{"formula": "Sc2Ge2S5", "sg": "P-3m1, no. 164", "case": "2D slab, layer count 2", "xc": "DFT-HSE06", "ionization potential [eV]": 6.2}
{"formula": "4H-silicon carbide(10-10) slab", "sg": "P63mc, no. 186", "case": "film thickness: 5.4 Å, termination: H", "xc": "WC", "ionization potential [eV]": 5.1}